- TaRuCoGa (space group F-43m), (110) surface, 8.5 Å film: HSE06 density of states within about 0.2 eV of the Fermi level 0.265 states/eV per atom, spin polarisation near the Fermi level 41.08 %, largest spin moment on one atom 1.555 μB
- In2GaP2Sb (space group I-4m2), (100) surface, 4.2 Å film: HISS ionization energy 5.10 eV
- hafnium tungsten titanium carbide HfWTi2C4 (space group R-3m), substitutional P impurity at the C site (next to 3 Hf and 3 Ti), 1 out of 16: HISS (remark: doubtful: the cells may differ in a second way, such as a distortion that only some of them made, so their differences needn't come from the stated change) density of states within about 0.4 eV of the Fermi level 0.141 states/eV per atom
- lanthanum yttrium bismuth antimonide La4Y4Bi3Sb (space group I4mm): r²SCAN+D3(BJ)+SOC formation energy -0.91 eV/atom
- Al4PAsSb2 (space group I-4), neutral Sb vacancy defect (site 2 of 2), 40-atom cell, chemical potentials of the pure elements: LDA (remark: doubtful: it includes the strain energy of another functional's geometry) formation energy 3.85 eV
- titanium molybdenum selenide TiMoSe4 (space group Cm), neutral Se on the Mo site, 36-atom simulation cell: r2SCAN density of states within about 0.4 eV of the Fermi level 0.412 states/eV per atom
- Fe4Ni intermetallic (space group R-3m), (10-11) facet, 8.4 Å thick layer: BEEF-vdW density of states within about 0.2 eV of the Fermi level 1.111 states/eV per atom, spin polarisation near the Fermi level -72.96 %, largest spin moment on one atom 2.877 μB
- Zr4FeCu3 intermetallic (space group P4/mmm), neutral Fe vacancy defect, 32-atom simulation cell: TM (remark: doubtful: the cells may be in different spin or electronic states, so their differences needn't come from the stated change) density of states within about 0.4 eV of the Fermi level 0.994 states/eV per atom, spin polarisation near the Fermi level -5.07 %, net spin moment of the cell 2.821 μB, largest spin moment on one atom 1.384 μB
- strontium osmium oxide SrOs2O6 (space group P-31m), (10-11) facet, 6.8 Å thick layer: HSE06 electron affinity 3.90 eV
- orthorhombic CaTiO3 (space group Pnma), Ag substituting for Ti, 1 in 8: r2SCAN substitution energy 11.63 eV
- Ni2Se3 (space group R-3c): PBEsol volume 16.7 Å³/atom
- CrNi3 intermetallic (space group P6_3/mmc): r2SCAN lattice constant a 4.985 Å, lattice constant c 4.068 Å